| compound | functional | zero-point renormalization of the band gap (r2SCAN phonons) [meV] | band-gap shift ΔE_g at room temperature from the static-lattice value, using r2SCAN phonons [meV] | band gap temperature coefficient near 300 K (r2SCAN phonons) [meV/K] |
|---|---|---|---|---|
| layered LiNbO2 | r2SCAN's harmonic phonons, and in part a learned potential's expansion of a structure that it relaxed and DFT didn't | -261 | -335 | -0.482 |